| compound | case | method | remark | ΔE (P_up state minus P_down state) [J m⁻²] |
|---|---|---|---|---|
| a shorted capacitor of wurtzite Al0.67Sc0.33N (0001) between Ti-ended TiN(111) electrodes | 8 cation planes thick, ordered alloy with zigzag chains of the rarer cation, rock-salt TiN strained to fit the film, single domain, with Si in place of all the outermost cations at its top interface | PBEsol on r2SCAN+rVV10 geometries | not checked against measurements; the electrode is strained by up to 5.6%; an interface reacted | -1.24 |